Computed values

| Compound | Symmetry | Case | Theory | Remark | Result |
|---|---|---|---|---|---|
| B2 PdCu | Pm-3m | Ge substituting for Cu, 1 in 16 | DFT (PBEsol) | - | N(E) within ~0.4 eV of EF 0.664 states/eV per atom |
| tetragonal titanium indium carbide Ti4In2C | I41/amd, tetragonal | Nb replacing Ti (13-fold site), 1-in-16 replacement | HSEsol | - | N(E) within ~0.4 eV of EF 0.514 states/eV per atom |
| triclinic intermetallic Fe4PdNi7 | P-1, triclinic | neutral Pd-on-Fe antisite defect (next to 3 Fe, 8 Ni and 1 Pd), 24 atoms/cell | DFT (PBEsol) | - | N(E) within ~0.4 eV of EF 1.015 states/eV per atom; spin polarisation in the vicinity of the Fermi level -52.92 %; net spin magnetization integrated over the cell 28.52 Bohr magnetons; highest spin magnetic moment among all atomic sites 2.745 Bohr magnetons |
| tetragonal intermetallic Hf4FePt | P4/mcc, tetragonal | - | HSE06 hybrid DFT | - | N(E) within ~0.4 eV of EF 0.696 states/eV per atom |
| CsCl-type ruthenium monosilicide | Pm-3m, cubic | Ag replacing Si, 1-in-16 replacement | DFT (PBEsol) | - | N(E) within ~0.4 eV of EF 0.251 states/eV per atom |
| rhombohedral zirconium tungsten titanium carbide Zr2WTi2C5 | R-3m, rhombohedral | - | HSE06 hybrid DFT | - | N(E) within ~0.4 eV of EF 0.171 states/eV per atom |
| LaYAgZn | P4mm | Zr substituting for Y, 1 in 8 | r2SCAN+SOC | - | N(E) within ~0.4 eV of EF 0.870 states/eV per atom |
| monoclinic Ga4Al4N7As | Cm, monoclinic | Zn replacing Al (site 1 of 4), 1-in-8 replacement | optB88-vdW | - | N(E) within ~0.4 eV of EF 0.018 states/eV per atom |
| orthorhombic tantalum niobium tungsten carbide Ta6NbWC8 | Immm, orthorhombic | neutral vacancy on the Ta sublattice (site 3 of 3), 32 atoms/cell | revTPSS | - | N(E) within ~0.4 eV of EF 0.321 states/eV per atom |
| monoclinic palladium tin antimonide Pd8SnSb2 | C2/m, monoclinic | - | BEEF-vdW | - | N(E) within ~0.4 eV of EF 0.391 states/eV per atom |
| rhombohedral intermetallic Ba8RhPt3 | R-3m, rhombohedral | neutral vacancy on the Ba sublattice (next to 2 Pt and 1 Rh), 24 atoms/cell | DFT (PBEsol) | - | N(E) within ~0.4 eV of EF 0.624 states/eV per atom |
| NbWS3Se | - | Bi replacing Se in a sheet, 1-in-6 replacement | DFT-LDA | - | N(E) within ~0.4 eV of EF 0.449 states/eV per atom |
| Ti3C2N | C2/m | Zr substituting for Ti (site 2 of 2), 1 in 15 | DFT (PBEsol) | - | N(E) within ~0.4 eV of EF 0.263 states/eV per atom |
| hexagonal zirconium ruthenium aluminum carbide Zr4RuAlC2 | P-6m2, hexagonal | N replacing C, 1-in-8 replacement | MS1 | - | N(E) within ~0.4 eV of EF 0.511 states/eV per atom |
| CeCo4B4-type YRh4B4 | - | S replacing B, 1-in-16 replacement | HSE06 hybrid DFT | - | N(E) within ~0.4 eV of EF 0.272 states/eV per atom |
| cubic intermetallic ScHfPtPd | F-43m, cubic | neutral vacancy on the Sc sublattice, 32 atoms/cell | r2SCAN meta-GGA | - | N(E) within ~0.4 eV of EF 0.647 states/eV per atom |
| PdNi3GeSi3 | R3 | Zn substituting for Pd, 1 in 4 | r2SCAN meta-GGA | - | N(E) within ~0.4 eV of EF 0.397 states/eV per atom |
| monoclinic intermetallic Ba2Ir3RhGa10 | Cm, monoclinic | - | r2SCAN+SOC | - | N(E) within ~0.4 eV of EF 0.421 states/eV per atom |
| monoclinic ordered W0.5Mo4.5Ge3 | C2, monoclinic | vanadium replacing Mo (6-fold site), 1-in-18 replacement | HSEsol | - | N(E) within ~0.4 eV of EF 0.447 states/eV per atom |
| monoclinic V2Sn2SSe7 | Cm, monoclinic | P replacing Se (site 5 of 7), doped with 14.3% phosphorus | HSE06+D3(BJ) | doubtful: this method may have relaxed the cell to another structure than the given one | N(E) within ~0.4 eV of EF 0.137 states/eV per atom; spin polarisation in the vicinity of the Fermi level 54.30 %; net spin magnetization integrated over the cell 4.819 Bohr magnetons; highest spin magnetic moment among all atomic sites 2.453 Bohr magnetons |
| tetragonal intermetallic CaZn11 | I41/amd, tetragonal | neutral vacancy on the Zn sublattice (site 3 of 3), 24 atoms/cell | DFT-LDA | - | N(E) within ~0.4 eV of EF 0.237 states/eV per atom |
| monoclinic intermetallic TiCu7Al5 | C2, monoclinic | neutral vacancy on the Al sublattice (next to 6 Al, 7 Cu and 1 Ti), 26 atoms/cell | HISS | - | N(E) within ~0.4 eV of EF 0.305 states/eV per atom |
| tetragonal intermetallic TaPt | P4/nmm, tetragonal | - | HSE12 | - | N(E) within ~0.4 eV of EF 0.314 states/eV per atom |
| LaVOSe2 | C2/m | Co substituting for V (12-fold site), 1 in 6 | DFT (PBEsol) | - | N(E) within ~0.4 eV of EF 0.564 states/eV per atom; spin polarisation in the vicinity of the Fermi level 79.42 %; net spin magnetization integrated over the cell 10.12 Bohr magnetons; highest spin magnetic moment among all atomic sites 1.832 Bohr magnetons |